Calculated properties

monoclinic Li3TaO4 (001)/cubic FeSi (100) heterojunction; r²SCAN+rVV10 with HSE06 band edges; valence band lineup (film measured from the substrate): -3.44 eV; conduction band lineup (film measured from the substrate): 1.26 eV
B1 LiF (100)/tetragonal BaSrTi2O6 (110) [perovskite (100)] heterojunction; r²SCAN+rVV10 with HSE06 band edges; valence band lineup (film measured from the substrate): -2.64 eV; conduction band lineup (film measured from the substrate): 5.91 eV
L-Mg2NF (101)/tetragonal CuGaSe2 (110) heterojunction; r²SCAN+rVV10 with HSE06 band edges; valence band lineup (film measured from the substrate): -1.71 eV; conduction band lineup (film measured from the substrate): 0.603 eV
chalcopyrite MgGeP2 (001)/cubic CdS (100) heterojunction; r²SCAN+rVV10 with HSE06 band edges; valence band lineup (film measured from the substrate): 0.433 eV; conduction band lineup (film measured from the substrate): 0.408 eV